We ran HSE06 on r2SCAN+rVV10 geometries on a stack of 6 WS2 monolayers in AbA CaC AbA BcB CaC AbA order (stacking sequence read from the bottom up, capital letters denote anions) (remark: not checked against measurements) and found that its share of the valence band maximum on layer 6 from the bottom is 12 %, its conduction band minimum relative to the vacuum above (at K) is -3.998 eV, its share of the conduction band minimum on layer 1 from the bottom is 0.00 %, its share of the conduction band minimum on layer 2 from the bottom is 100 %, its share of the conduction band minimum on layer 3 from the bottom is 0.00 % and its share of the conduction band minimum on layer 4 from the bottom is 0.00 %.
We ran HSE06 on r2SCAN+rVV10 geometries on a 6-layer stack of BN in Ab Bc Ab Ca Ab Bc stacking (stacking sequence read from the bottom up, capital letters denote anions) (remark: not checked against measurements) and found that its share of the valence band maximum on layer 6 from the bottom is 0.00 %, its conduction band minimum relative to the vacuum above (at M) is -0.910 eV, its share of the conduction band minimum on layer 1 from the bottom is 5 %, its share of the conduction band minimum on layer 2 from the bottom is 31 %, its share of the conduction band minimum on layer 3 from the bottom is 22 % and its share of the conduction band minimum on layer 4 from the bottom is 19 %.